Calculations on Sn₃Ge₄C (P3m1) (at 6 GPa) with HSE06 hybrid DFT yield a calculated energy band gap of 0.0 eV.
Calculations on ZnHgCd₂Se₃S (Pmm2) (+2.4% biaxial strain in (001), no Poisson relaxation) with M06-SX yield a calculated energy band gap of 1.2 eV.